Calculated properties

Task: estimate the CCSD(T)//PBE0-D3(BJ) result for the gas-phase reaction NiCl2(py) → NiCl2 + pyridine (py: pyridine) (remark: the program warned about an electronic state).
Answer: bond dissociation enthalpy at 298 K 141.5 kJ/mol

Task: estimate the r2SCAN meta-GGA result for the 14 O atoms (those within 4 Å of the defect) at an O vacancy (charge 0; the missing O was bonded to 3 In; nearest metals In at 1.9 Å, In at 2.0 Å, In at 2.6 Å, Ga at 2.7 Å and Ga at 3.2 Å) in amorphous In-Ga-Zn oxide (In:Ga:Zn = 2:1:3) (remark: not checked against measurements; a learned potential made the glass).
Answer: mean initial-state O 1s binding-energy shift (relative to the same atoms without the defect) 0.03 eV

Q: What does optB88-vdW//rev-vdW-DF2 give for the reaction AlI3* → AlI2* + I* on Al/Sc-terminated Al3Sc(111) precovered with 4.3 N(CH3)2 per nm² (1.16 nm² cell) (remark: the same calculation in rev-vdW-DF2 missed its lab check on clean surfaces' barriers; an adsorbed state may be short-lived; the layer rearranges into a higher form than its reference, and a lower one may exist)?
A: The activation barrier from the adsorbed reactant is 0.68 eV.

Q: What does rev-vdW-DF2 give for the band of the O-H stretch of hydrogen-bonded OH bonded to two Hf (the lower in wavenumber of 2 such; one mode per cell) at the reacting site after the step O-H* + Si(nPr)Cl3 → O-Si(nPr)Cl2* + HCl on hydroxylated monoclinic HfO2(-111), with 2.3 terminal OH and 2.3 bridging OH per nm² (1.3 nm² cell) (remark: not checked against measurements; the product may have lower forms)?
A: The infrared intensity (per cell, field normal to the surface) is 17 km/mol.